DFT results

Q: What does DFT-PBEsol give for Hg6SeTe5 (space group #8)?
A: The formation energy is -0.15 eV per atom.

Task: estimate the PBEsol+D3(BJ) result for Si3Sb4 (space group #227) (remark: doubtful: it includes the strain energy of another functional's geometry).
Answer: formation energy 0.36 eV per atom

Q: What does MACE-MPA-0 (machine-learned potential) give for ordered KCl0.5Br0.5 (space group #123)?
A: The formation energy is -1.90 eV per atom.

Q: What does DFT-PBE give for Cs2CuGaI6 (space group #225)?
A: The formation energy is -0.89 eV per atom.

Task: estimate the MACE-MPA-0 (machine-learned potential) result for K2SrC2O6 (space group #166).
Answer: formation energy -2.18 eV per atom

Task: estimate the DFT-PBEsol result for NbGeCSi (space group #156).
Answer: formation energy 0.15 eV per atom

Q: What does DFT-PBEsol give for Pb2SnTiO6 (space group R3m)?
A: The formation energy is -1.91 eV per atom.

Q: What does DFT (LDA) give for Mg5SSe4 (space group R3m)?
A: The formation energy is -1.22 eV per atom.

Q: What does PET-OMat-S (machine-learned potential) give for a free-standing 2D crystal of ordered VS1.5Se0.5?
A: The formation energy is -0.85 eV per atom.

Task: estimate the DFT-PBEsol result for ScAgGe (space group #189).
Answer: formation energy -0.64 eV per atom

Task: estimate the PET-OMat-S (machine-learned potential) result for CuCo6Ni (space group #6).
Answer: formation energy 0.06 eV per atom

Task: estimate the rev-vdW-DF2 result for W2SSe2Te (space group P3m1).
Answer: formation energy -0.49 eV per atom